Computed values

DFT-HSE06 run on TiW2Mn (space group P4/nmm), substitutional Mo on the Mn site (MoMn), 25% Mo-doped finished: mean density of states in a window of roughly ±0.4 eV centred on EF = 0.477 states/eV per atom
PBEsol+DMFT run on corundum-type Ti2O3 (space group R-3c) finished: long-time d-shell moment in the paramagnet (maximum over sites) = 0.168 μB, maximum equal-time d-shell moment = 1.330 μB, m*/m_band = 1.367
PET-OMAD-S+D3(BJ) (machine-learned potential) run on HfSnS4 (space group Pmc21), 2D sheet, 1-layer-thick film finished: E_f = -1.0 eV per atom
r2SCAN+SOC run on BaCaZn (110) surface (space group P4/mmm), 10.9 Å thick film finished: mean density of states in a window of roughly ±0.2 eV centred on EF = 1.007 states/eV per atom
r2SCAN+SOC run on Pt5CuP (space group P4/mmm) finished: mean density of states in a window of roughly ±0.4 eV centred on EF = 0.688 states/eV per atom
SevenNet-0 (machine-learned potential) run on La4SbSe2S (space group Imma), neutral Sb vacancy, 32-atom cell, from the pure elements finished: E_form = 3.3 eV
DFT-PBEsol run on MgIn2Se4 (space group Fd-3m), neutral Se vacancy, 28-atom cell, from the pure elements finished: E_form = 2.3 eV
DFT-r2SCAN run on TiTaIr2 (110) surface (space group P4/mmm), 8.2 Å thick film finished: surface energy σ = 2.7 J/m^2